Fe<sub>5</sub>B<sub>2</sub> (C2/c, no. 15) | DFT (r2SCAN) | density: 7.31 g/cm³ | energy above competing phases: 63 meV/atom | cohesive energy: 5.25 eV/atom | states at Fermi level: 0.46 per eV per atom
Cr<sub>3</sub>Mg<sub>2</sub>LuS<sub>8</sub> (R-3m, no. 166) | DFT (r2SCAN) | largest atomic moment: 2.80 μB | magnetisation: 0.00 T | lead of parallel spins over the best other order: -3 meV per magnetic atom
PtSbS (P213), compare: mixture | RPBE against the same mixture relaxed again | energy in RPBE above the mixture of its competing phases: 54 meV per atom
ZnMg<sub>2</sub>O<sub>3</sub> (Imm2, no. 44) | r2SCAN+rVV10 | calculated band gap: 2.92 eV